Simulation summary

FeI3 (R-3), on the lattice of RuI3 by r2SCAN+rVV10 → mean distance to the nearest neighbour 2.743 Å, mean distance from the Fe site to its 6 nearest neighbours 2.744 Å
InGaBi2 (I-42d), +3.6% biaxial strain in the (001) plane, other dimensions held by DFT (r2SCAN) → mean distance to the nearest neighbour 2.866 Å, shortest distance from Ga to its first shell of neighbours 2.824 Å, longest distance from Ga to its first shell of neighbours 2.824 Å